First-principles data

r2SCAN+rVV10 run on amorphous Si3N4 with 4.3 NH2 and 4.3 NH per nm², carrying the product of Mo(MeCp)(CO)2(NO) → Mo(MeCp)(CO)(NO)* + CO, H2 adsorbed, 1.16 nm² supercell (remark: one patch of a glass that a learned potential made; the reference surface relaxed to a lower form; the slab has a lower form) finished: d(H_ads–N_surf), shortest = 2.69 Å, q_Bader of the adsorbed molecule = -0.01 e